Calculated properties

| crystal | space group | functional | result |
|---|---|---|---|
| Co6 Ge1 Mn5 | Immm, orthorhombic | r²SCAN | single-crystal elastic constant C44 158 GPa; single-crystal elastic constant C55 81.3 GPa; single-crystal elastic constant C66 158 GPa |
| Fe1 Ir2 Rh5 | I4/mmm, tetragonal | r²SCAN | single-crystal elastic constant C11 449 GPa; single-crystal elastic constant C12 210 GPa; single-crystal elastic constant C13 195 GPa; single-crystal elastic constant C33 415 GPa; single-crystal elastic constant C44 191 GPa; single-crystal elastic constant C66 202 GPa |
| Ga3 Sr2 Zn2 | C2/m, monoclinic | r²SCAN | single-crystal elastic constant C46 4.8 GPa |
| Ca2 In6 Rh1 | P3̄m1, trigonal | r²SCAN | single-crystal elastic constant C11 84.1 GPa; single-crystal elastic constant C12 37.4 GPa; single-crystal elastic constant C13 51.5 GPa; single-crystal elastic constant C33 66.4 GPa; single-crystal elastic constant C44 16.5 GPa; single-crystal elastic constant C14 -0.2 GPa |